First-principles data

* Nd2Ta2O7Cl2 (C2/m): r²SCAN m*$_{DOS}$ (electrons) 5.2 m0, conduction-band effective DOS at 300 K 2.9e+20 per cm³, energy distance from the lowest conduction band to the next 0.24 eV, m$_h$* 2.7 m0, hole density-of-states effective mass 5.3 m0, valence-band effective DOS at 300 K 3e+20 per cm³
* Rb$_6$ScSe$_4$ (No. 186): r2SCAN+rVV10 Rb 4p PDOS per atom integrated over occupied states 6.0, rubidium 4p band centre (filled states only, Fermi level at zero) -13.60 eV, Sc 3d PDOS per atom integrated over occupied states 1.7, Se 4p PDOS per atom integrated over occupied states 5.2, selenium 4p band centre (filled states only, Fermi level at zero) -3.78 eV